Simulation summary

1. MgNi6Si6 in P6/mmm, r2SCAN structure: HSE06 + Boltzmann transport with a constant mean free path (remark: the same calculation in r2SCAN missed its lab check; a component's sign depends on the scattering that is assumed; so anisotropic that a polycrystal's value can lie far from the mean) normal Hall coefficient at 295 K (low field along a, negative for n-type conduction) -1.74 ×10⁻¹⁰ m³/C, low-field ordinary Hall coeff. (295 K, B ∥ c, n-type negative) -5.47 ×10⁻¹⁰ m³/C, direction-averaged ordinary low-field Hall coefficient R_H at 295 K (negative for electrons) -2.98 ×10⁻¹⁰ m³/C
2. MgGa in I41/a, r2SCAN structure: HSE06 + Boltzmann transport with a constant relaxation time (remark: the same calculation in r2SCAN missed its lab check on Hall coefficients for a constant mean free path) normal Hall coefficient at 295 K (low field along a, negative for n-type conduction) -0.326 ×10⁻¹⁰ m³/C, low-field ordinary Hall coeff. (295 K, B ∥ c, n-type negative) 1.57 ×10⁻¹⁰ m³/C, direction-averaged ordinary low-field Hall coefficient R_H at 295 K (negative for electrons) 0.306 ×10⁻¹⁰ m³/C
3. Sr₃Al₂Si₂ in Immm, r2SCAN-optimized geometry with lattice parameters a < b < c: r²SCAN + SOC + Boltzmann transport with a constant relaxation time (remark: the same calculation in r2SCAN missed its lab check on Hall coefficients for a constant mean free path; a component's sign depends on the scattering that is assumed; so anisotropic that a polycrystal's value can lie far from the mean) normal Hall coefficient at 295 K (low field along a, negative for n-type conduction) 8.91 ×10⁻¹⁰ m³/C, ordinary Hall effect (OHE) coefficient in a weak b-axis magnetic field at 295 K (negative for electrons) 0.221 ×10⁻¹⁰ m³/C, low-field ordinary Hall coeff. (295 K, B ∥ c, n-type negative) 5.49 ×10⁻¹⁰ m³/C, direction-averaged ordinary low-field Hall coefficient R_H at 295 K (negative for electrons) 4.88 ×10⁻¹⁰ m³/C
4. gamma-zirconium monohydride: RPBE + Boltzmann transport with electron-phonon scattering (remark: the same calculation in r2SCAN missed its lab check on Hall coefficients for a constant mean free path; so anisotropic that a polycrystal's value can lie far from the mean) normal Hall coefficient at 295 K (low field along a, negative for n-type conduction) 0.221 ×10⁻¹⁰ m³/C, low-field ordinary Hall coeff. (295 K, B ∥ c, n-type negative) 2.40 ×10⁻¹⁰ m³/C, direction-averaged ordinary low-field Hall coefficient R_H at 295 K (negative for electrons) 0.949 ×10⁻¹⁰ m³/C, phonon-limited Hall mobility at 295 K from direction-averaged transport coefficients 3.6 cm²/(V s)
5. TaRhTe₄ in Pmn2₁, r2SCAN-optimized geometry with lattice parameters a < b < c: LAK + Boltzmann transport with a constant mean free path (remark: the same calculation in r2SCAN missed its lab check; without dispersion, so weakly bound layers or chains may lie too far apart; its Fermi surface is small, so slight doping could change this greatly; so anisotropic that a polycrystal's value can lie far from the mean) normal Hall coefficient at 295 K (low field along a, negative for n-type conduction) 381 ×10⁻¹⁰ m³/C, ordinary Hall effect (OHE) coefficient in a weak b-axis magnetic field at 295 K (negative for electrons) 147 ×10⁻¹⁰ m³/C, low-field ordinary Hall coeff. (295 K, B ∥ c, n-type negative) -124 ×10⁻¹⁰ m³/C, direction-averaged ordinary low-field Hall coefficient R_H at 295 K (negative for electrons) 135 ×10⁻¹⁰ m³/C
6. HfCoP in Pnma, relaxed using the r2SCAN functional, b the shortest axis and c the longest: LAK + Boltzmann transport with a constant mean free path (remark: the same calculation in r2SCAN missed its lab check; its Fermi surface is small, so slight doping could change this greatly) normal Hall coefficient at 295 K (low field along a, negative for n-type conduction) -201 ×10⁻¹⁰ m³/C, ordinary Hall effect (OHE) coefficient in a weak b-axis magnetic field at 295 K (negative for electrons) 34.9 ×10⁻¹⁰ m³/C, low-field ordinary Hall coeff. (295 K, B ∥ c, n-type negative) 126 ×10⁻¹⁰ m³/C, direction-averaged ordinary low-field Hall coefficient R_H at 295 K (negative for electrons) -13.2 ×10⁻¹⁰ m³/C
7. half-Heusler MgCuBi in F-43m, r2SCAN-optimized geometry: PBEsol + Boltzmann transport with a constant mean free path (remark: the same calculation in r2SCAN missed its lab check) 295 K ordinary Hall coeff. (low field, − for electrons, + for holes) 1.07 ×10⁻¹⁰ m³/C
8. LaRhZn in Pnma, relaxed using the r2SCAN functional, b the shortest axis and c the longest: r²SCAN + SOC + Boltzmann transport with a constant relaxation time (remark: the same calculation in r2SCAN missed its lab check on Hall coefficients for a constant mean free path; a component's sign depends on the scattering that is assumed; so anisotropic that a polycrystal's value can lie far from the mean) normal Hall coefficient at 295 K (low field along a, negative for n-type conduction) -6.13 ×10⁻¹⁰ m³/C, ordinary Hall effect (OHE) coefficient in a weak b-axis magnetic field at 295 K (negative for electrons) -4.11 ×10⁻¹⁰ m³/C, low-field ordinary Hall coeff. (295 K, B ∥ c, n-type negative) 0.544 ×10⁻¹⁰ m³/C, direction-averaged ordinary low-field Hall coefficient R_H at 295 K (negative for electrons) -3.23 ×10⁻¹⁰ m³/C
9. LiGe in I4₁/amd, r2SCAN-optimized geometry: PBEsol + Boltzmann transport with a constant mean free path (remark: the same calculation in r2SCAN missed its lab check) normal Hall coefficient at 295 K (low field along a, negative for n-type conduction) 5.82 ×10⁻¹⁰ m³/C, low-field ordinary Hall coeff. (295 K, B ∥ c, n-type negative) 1.66 ×10⁻¹⁰ m³/C, direction-averaged ordinary low-field Hall coefficient R_H at 295 K (negative for electrons) 4.43 ×10⁻¹⁰ m³/C
10. Heusler MgNi2In in Fm-3m, r2SCAN structure: HSE06 + Boltzmann transport with a constant relaxation time (remark: the same calculation in r2SCAN missed its lab check on Hall coefficients for a constant mean free path; the mean Hall coefficient's sign depends on the scattering that is assumed) 295 K ordinary Hall coeff. (low field, − for electrons, + for holes) 0.223 ×10⁻¹⁰ m³/C
11. D019 Mg₃Cd, r2SCAN-optimized geometry: HSE06 + Boltzmann transport with a constant mean free path (remark: the same calculation in r2SCAN missed its lab check) normal Hall coefficient at 295 K (low field along a, negative for n-type conduction) 1.76 ×10⁻¹⁰ m³/C, low-field ordinary Hall coeff. (295 K, B ∥ c, n-type negative) 2.65 ×10⁻¹⁰ m³/C, direction-averaged ordinary low-field Hall coefficient R_H at 295 K (negative for electrons) 2.06 ×10⁻¹⁰ m³/C
12. Zr₆CuBi₂ in P-62m, r2SCAN-optimized geometry: LAK + Boltzmann transport with a constant relaxation time (remark: the same calculation in r2SCAN missed its lab check on Hall coefficients for a constant mean free path; so anisotropic that a polycrystal's value can lie far from the mean) normal Hall coefficient at 295 K (low field along a, negative for n-type conduction) 1.29 ×10⁻¹⁰ m³/C, low-field ordinary Hall coeff. (295 K, B ∥ c, n-type negative) 30.1 ×10⁻¹⁰ m³/C, direction-averaged ordinary low-field Hall coefficient R_H at 295 K (negative for electrons) 10.9 ×10⁻¹⁰ m³/C
13. WNi₄ in I4/m, r2SCAN-optimized geometry: LAK + Boltzmann transport with a constant relaxation time (remark: the same calculation in r2SCAN missed its lab check on Hall coefficients for a constant mean free path) normal Hall coefficient at 295 K (low field along a, negative for n-type conduction) 3.79 ×10⁻¹⁰ m³/C, low-field ordinary Hall coeff. (295 K, B ∥ c, n-type negative) 1.64 ×10⁻¹⁰ m³/C, direction-averaged ordinary low-field Hall coefficient R_H at 295 K (negative for electrons) 3.08 ×10⁻¹⁰ m³/C
14. WAs2 in C2/m, r2SCAN structure, axes b < c < a: r²SCAN + Boltzmann transport with a constant mean free path (remark: this method missed its lab check; a component's sign depends on the scattering that is assumed; the bands' parts of the mean Hall coefficient nearly cancel, so unequal scattering could change even its sign; so anisotropic that a polycrystal's value can lie far from the mean) direction-averaged ordinary low-field Hall coefficient R_H at 295 K (negative for electrons) -1.34 ×10⁻¹⁰ m³/C
15. ScCoB₄ in Pbam, r²SCAN meta-GGA geometry, axes labelled b, a, c from longest to shortest: LAK + Boltzmann transport with a constant relaxation time (remark: the same calculation in r2SCAN missed its lab check on Hall coefficients for a constant mean free path; the mean Hall coefficient's sign depends on the scattering that is assumed) normal Hall coefficient at 295 K (low field along a, negative for n-type conduction) 2.27 ×10⁻¹⁰ m³/C, ordinary Hall effect (OHE) coefficient in a weak b-axis magnetic field at 295 K (negative for electrons) 6.25 ×10⁻¹⁰ m³/C, low-field ordinary Hall coeff. (295 K, B ∥ c, n-type negative) -4.17 ×10⁻¹⁰ m³/C, direction-averaged ordinary low-field Hall coefficient R_H at 295 K (negative for electrons) 1.45 ×10⁻¹⁰ m³/C
16. Ta₃B₄ in Immm, r2SCAN-optimized geometry with lattice parameters a < b < c: r²SCAN + Boltzmann transport with a constant mean free path (remark: this method missed its lab check; a component's sign depends on the scattering that is assumed) normal Hall coefficient at 295 K (low field along a, negative for n-type conduction) -2.35 ×10⁻¹⁰ m³/C, ordinary Hall effect (OHE) coefficient in a weak b-axis magnetic field at 295 K (negative for electrons) 0.077 ×10⁻¹⁰ m³/C, low-field ordinary Hall coeff. (295 K, B ∥ c, n-type negative) -1.52 ×10⁻¹⁰ m³/C, direction-averaged ordinary low-field Hall coefficient R_H at 295 K (negative for electrons) -1.26 ×10⁻¹⁰ m³/C
17. Y₃Au₂ in P4/mbm, r2SCAN-optimized geometry: r²SCAN + SOC + Boltzmann transport with a constant mean free path (remark: the same calculation in r2SCAN missed its lab check) normal Hall coefficient at 295 K (low field along a, negative for n-type conduction) 3.06 ×10⁻¹⁰ m³/C, low-field ordinary Hall coeff. (295 K, B ∥ c, n-type negative) 19.6 ×10⁻¹⁰ m³/C, direction-averaged ordinary low-field Hall coefficient R_H at 295 K (negative for electrons) 8.56 ×10⁻¹⁰ m³/C
18. LaRhSi₃ in I4mm, r2SCAN-optimized geometry: LAK + Boltzmann transport with a constant mean free path (remark: the same calculation in r2SCAN missed its lab check) normal Hall coefficient at 295 K (low field along a, negative for n-type conduction) 0.417 ×10⁻¹⁰ m³/C, low-field ordinary Hall coeff. (295 K, B ∥ c, n-type negative) 2.24 ×10⁻¹⁰ m³/C, direction-averaged ordinary low-field Hall coefficient R_H at 295 K (negative for electrons) 1.02 ×10⁻¹⁰ m³/C
19. SrAu₂Ga₂ in P4/nmm, r2SCAN-optimized geometry: LAK + Boltzmann transport with a constant mean free path (remark: the same calculation in r2SCAN missed its lab check; the mean Hall coefficient's sign depends on the scattering that is assumed; so anisotropic that a polycrystal's value can lie far from the mean) normal Hall coefficient at 295 K (low field along a, negative for n-type conduction) 0.687 ×10⁻¹⁰ m³/C, low-field ordinary Hall coeff. (295 K, B ∥ c, n-type negative) 0.670 ×10⁻¹⁰ m³/C, direction-averaged ordinary low-field Hall coefficient R_H at 295 K (negative for electrons) 0.682 ×10⁻¹⁰ m³/C
20. Nb₃Ru₅B₂ in P4/mbm, r2SCAN-optimized geometry: r²SCAN + SOC + Boltzmann transport with a constant mean free path (remark: the same calculation in r2SCAN missed its lab check; so anisotropic that a polycrystal's value can lie far from the mean) normal Hall coefficient at 295 K (low field along a, negative for n-type conduction) 5.92 ×10⁻¹⁰ m³/C, low-field ordinary Hall coeff. (295 K, B ∥ c, n-type negative) 74.0 ×10⁻¹⁰ m³/C, direction-averaged ordinary low-field Hall coefficient R_H at 295 K (negative for electrons) 28.6 ×10⁻¹⁰ m³/C
21. 1T-tantalum carbosulfide, r2SCAN-optimized geometry: PBEsol + Boltzmann transport with a constant relaxation time (remark: the same calculation in r2SCAN missed its lab check on Hall coefficients for a constant mean free path; without dispersion, so weakly bound layers or chains may lie too far apart; the mean Hall coefficient's sign depends on the scattering that is assumed; so anisotropic that a polycrystal's value can lie far from the mean; numerically unsure, as it hardly conducts in one direction) normal Hall coefficient at 295 K (low field along a, negative for n-type conduction) -0.001 ×10⁻¹⁰ m³/C, low-field ordinary Hall coeff. (295 K, B ∥ c, n-type negative) -3.04 ×10⁻¹⁰ m³/C, direction-averaged ordinary low-field Hall coefficient R_H at 295 K (negative for electrons) -1.02 ×10⁻¹⁰ m³/C
22. Hg2AsF6 in C2/m, r2SCAN structure, axes a < c < b: PBEsol + Boltzmann transport with a constant relaxation time (remark: the same calculation in r2SCAN missed its lab check on Hall coefficients for a constant mean free path; without dispersion, so weakly bound layers or chains may lie too far apart; so anisotropic that a polycrystal's value can lie far from the mean; numerically unsure, as it hardly conducts in one direction) direction-averaged ordinary low-field Hall coefficient R_H at 295 K (negative for electrons) 11.1 ×10⁻¹⁰ m³/C
23. LiSrGe₂ in Pnma, relaxed using the r2SCAN functional, b the shortest axis and c the longest: r²SCAN + SOC + Boltzmann transport with a constant relaxation time (remark: the same calculation in r2SCAN missed its lab check on Hall coefficients for a constant mean free path; a component's sign depends on the scattering that is assumed; so anisotropic that a polycrystal's value can lie far from the mean) normal Hall coefficient at 295 K (low field along a, negative for n-type conduction) -1.19 ×10⁻¹⁰ m³/C, ordinary Hall effect (OHE) coefficient in a weak b-axis magnetic field at 295 K (negative for electrons) -6.07 ×10⁻¹⁰ m³/C, low-field ordinary Hall coeff. (295 K, B ∥ c, n-type negative) 2.28 ×10⁻¹⁰ m³/C, direction-averaged ordinary low-field Hall coefficient R_H at 295 K (negative for electrons) -1.66 ×10⁻¹⁰ m³/C
24. Zr₃Te in I-4, r2SCAN-optimized geometry: HSE06 + Boltzmann transport with a constant mean free path (remark: the same calculation in r2SCAN missed its lab check) normal Hall coefficient at 295 K (low field along a, negative for n-type conduction) 2.40 ×10⁻¹⁰ m³/C, low-field ordinary Hall coeff. (295 K, B ∥ c, n-type negative) 5.14 ×10⁻¹⁰ m³/C, direction-averaged ordinary low-field Hall coefficient R_H at 295 K (negative for electrons) 3.31 ×10⁻¹⁰ m³/C
25. Pd₅CdAs in P4/mmm, r2SCAN-optimized geometry: LAK + Boltzmann transport with a constant relaxation time (remark: the same calculation in r2SCAN missed its lab check on Hall coefficients for a constant mean free path; a component's sign depends on the scattering that is assumed) normal Hall coefficient at 295 K (low field along a, negative for n-type conduction) 1.39 ×10⁻¹⁰ m³/C, low-field ordinary Hall coeff. (295 K, B ∥ c, n-type negative) -0.705 ×10⁻¹⁰ m³/C, direction-averaged ordinary low-field Hall coefficient R_H at 295 K (negative for electrons) 0.688 ×10⁻¹⁰ m³/C
26. zirconium monotelluride (ZrTe) in P-6m2, r2SCAN-optimized geometry: r²SCAN + SOC + Boltzmann transport with a constant mean free path (remark: the same calculation in r2SCAN missed its lab check; its Fermi surface is small, so slight doping could change this greatly; a component's sign depends on the scattering that is assumed) normal Hall coefficient at 295 K (low field along a, negative for n-type conduction) 191 ×10⁻¹⁰ m³/C, low-field ordinary Hall coeff. (295 K, B ∥ c, n-type negative) 0.923 ×10⁻¹⁰ m³/C, direction-averaged ordinary low-field Hall coefficient R_H at 295 K (negative for electrons) 128 ×10⁻¹⁰ m³/C
27. Ti₂Cu in I4/mmm: r²SCAN + Boltzmann transport with electron-phonon scattering (remark: this method missed its lab check on Hall coefficients for a constant mean free path) normal Hall coefficient at 295 K (low field along a, negative for n-type conduction) 8.32 ×10⁻¹⁰ m³/C, low-field ordinary Hall coeff. (295 K, B ∥ c, n-type negative) 0.917 ×10⁻¹⁰ m³/C, direction-averaged ordinary low-field Hall coefficient R_H at 295 K (negative for electrons) 5.85 ×10⁻¹⁰ m³/C, phonon-limited Hall mobility at 295 K from direction-averaged transport coefficients 22 cm²/(V s)
28. L12 PdCu₃: RPBE + Boltzmann transport with electron-phonon scattering (remark: the same calculation in r2SCAN missed its lab check on Hall coefficients for a constant mean free path) 295 K ordinary Hall coeff. (low field, − for electrons, + for holes) -0.822 ×10⁻¹⁰ m³/C, phonon-limited μ_H(295 K) 25 cm²/(V s)
29. Ta₄AlC₃ MAX phase, r2SCAN-optimized geometry: r²SCAN + SOC + Boltzmann transport with a constant mean free path (remark: the same calculation in r2SCAN missed its lab check) normal Hall coefficient at 295 K (low field along a, negative for n-type conduction) -7.64 ×10⁻¹⁰ m³/C, low-field ordinary Hall coeff. (295 K, B ∥ c, n-type negative) 0.091 ×10⁻¹⁰ m³/C, direction-averaged ordinary low-field Hall coefficient R_H at 295 K (negative for electrons) -5.06 ×10⁻¹⁰ m³/C
30. A15 Nb₃Ga in Pm-3n, r2SCAN-optimized geometry: LAK + Boltzmann transport with a constant mean free path (remark: the same calculation in r2SCAN missed its lab check; the lattice has imaginary phonons at 295 K in one or more functionals; the mean Hall coefficient's sign depends on the scattering that is assumed) 295 K ordinary Hall coeff. (low field, − for electrons, + for holes) -0.832 ×10⁻¹⁰ m³/C
31. monoclinic cobalt monogermanide, relaxed using the r2SCAN functional, b the shortest axis and a the longest: r²SCAN + SOC + Boltzmann transport with a constant relaxation time (remark: the same calculation in r2SCAN missed its lab check on Hall coefficients for a constant mean free path; so anisotropic that a polycrystal's value can lie far from the mean) direction-averaged ordinary low-field Hall coefficient R_H at 295 K (negative for electrons) 0.410 ×10⁻¹⁰ m³/C
32. Mg₂Ir₅GaB₂ in P4/mbm, r2SCAN-optimized geometry: PBEsol + Boltzmann transport with a constant mean free path (remark: the same calculation in r2SCAN missed its lab check) normal Hall coefficient at 295 K (low field along a, negative for n-type conduction) 4.01 ×10⁻¹⁰ m³/C, low-field ordinary Hall coeff. (295 K, B ∥ c, n-type negative) 1.09 ×10⁻¹⁰ m³/C, direction-averaged ordinary low-field Hall coefficient R_H at 295 K (negative for electrons) 3.04 ×10⁻¹⁰ m³/C